Calculated properties

With hybrid DFT (HSE06), we obtain for rhombohedral CsRb2Na3P2 (R-3m) a density of 2.480 g/cm³, an avg. NN distance r_NN of 3.069 Å, a unit cell dimension a of 6.455 Å, a cell parameter along the c axis of 24.19 Å and a mean distance between the phosphorus site and the 3 closest atoms of 2.764 Å.